Calculations on thermal atomic layer deposition of Mo on Mo(321) from MoOCl₄ and SiH₄, with MoOCl₄ dosed first (doses: 10 Pa for 2 s then 100 Pa for 10 s, with 5 s purges) with a mean-field microkinetic model on RPBE//rev-vdW-DF2 (worse than guessing on published processes) (remark: this model missed its lab check; every site acts as a step edge in the model; saturation is unsure, as dense layers rebuild the surface; self-limited growth, with solid SiO2 favoured) yield a net per-cycle Mo growth at 200 °C of 2.3 atoms/nm².